Calculated properties

hydroxylated beta-Ga2O3 (010) surface with 5.8 terminal and 5.8 bridging OH groups per square nanometre, reaction OH* + EtOH → OEt* + H2O (surface group's replacement), 1.37 nm² slab cell
functional: rev-vdW-DF2//r²SCAN+rVV10
remark: not checked against measurements
binding energy before reaction (negative if bound): -0.88 eV
ΔE_rxn from the separated reactants to the separated products: -0.07 eV
pre-desorption reaction energy, from separated reactants to adsorbed products: -0.63 eV
E_des (product): 0.56 eV

amorphous hydrogenated silicon carbonitride (a-SiCN:H) containing 21 at.% hydrogen (Si46N32C26H28 model), one Xe atom, at one cell's bottleneck, in a ring of 10 Si, 6 C and 4 N atoms, centred 1.83 Å from the nearest atom of the undisturbed glass, closest contact Xe to H 2.49 Å
functional: PBE0-D3(BJ) on r²SCAN+rVV10 geometries
remark: not checked against measurements; the glass is a bond-switching model; counted from a lower form of the glass
diffusion barrier (highest point on the lowest-barrier path through the glass, relative to the lowest-energy site): 1.71 eV

hexagonal La2O3 [P-3m1], Y on La's site next to a vacancy of O, charge -2, on the O site with 6 La at 2.73 Å
functional: DFT (r2SCAN)
remark: such values missed their lab check, which had only other elements
La 3d BE(defective) − BE(pristine), initial state only, single atom, higher-valued of 2 kinds of site at 4.3 Å from the defect centre: -0.33 eV
initial-state La 3d core-level binding-energy shift relative to the perfect crystal (single atom 5.0 Å from the defect center, lower value of the 2 inequivalent sites at that distance): -0.39 eV
La 3d BE(defective) − BE(pristine), initial state only, single atom, higher-valued of 2 kinds of site at 5.0 Å from the defect centre: -0.32 eV

gaseous GeHFCl, name: chlorofluorogermyl radical
functional: binary-encounter-Bethe (BEB) theory on G0W0 levels//ωB97X-D3(BJ)
remark: not checked against measurements
incident electron energy at maximum ionization cross section: 76 eV

amorphous phase of In-Ga-Zn-O with 2:1:3 cation stoichiometry, O atom (bonded to 1 In, 1 Ga and 1 Zn; 3.35 Å from the defect) at an O vacancy holding one H (charge +1; as H on metal; the missing O was bonded to 1 In and 2 Zn; nearest metals Zn at 1.8 Å, In at 2.0 Å, Zn at 2.6 Å, Zn at 3.4 Å and Zn at 3.4 Å)
functional: HSE06 on r²SCAN geometries
remark: such values missed their lab check; a learned potential made the glass
¹⁷O quadrupole coupling constant (C_Q): 4.44 MHz

AuAl2 [Fm-3m], vacancy-assisted scandium migration, Al sublattice, paired with V_Al, rich limits at the elemental references or the onset of spontaneous vacancy formation, other compounds not considered
functional: DFT (r2SCAN)
remark: this method missed its lab check; diffusion in real samples may be far faster
E_a for diffusion, equilibrium c_v, Au-rich: 2.13 eV
E_a for diffusion, equilibrium c_v, Al-rich: 2.85 eV

β-Si3N4(10-10) with 4.5 NH2 and 4.5 NH per nm², O atom (in O2; bonded to O; accepting an H bond from N) of reacted O3 (split into H2NO (with NH2 from the slab, with no bond to the surface) and O2 (on Si)), coverage 0.76 per nm²
functional: PBEsol ΔSCF on r²SCAN+rVV10 geometries
remark: its lab check passed, but had no case like this; other products may be lower; less sure, as electrons probably drifted into a level that the hole pulls down
O 1s binding energy (referenced to the vacuum level of the adsorbate-free surface, calibrated to one measured line): 536.47 eV

amorphous phase of In-Ga-Zn-O with 3:2:1 cation stoichiometry, O atom (bonded to 2 In and 2 Ga; 3.88 Å from the defect) at interstitial H (charge +1; as a hydroxyl; nearest metals Ga at 2.4 Å, In at 2.5 Å, In at 2.8 Å, In at 2.9 Å and In at 3.0 Å)
functional: DFT (r2SCAN)
remark: not checked against measurements; a learned potential made the glass; without the cell's charged background, about 0.2 eV higher per unit of positive charge; with the core hole its sign may differ
initial-state contribution to the O 1s binding energy shift from the average over O atoms in the defect-free film: 0.15 eV
O 1s binding energy shift in the initial-state approximation, relative to the same atom without the defect: 0.03 eV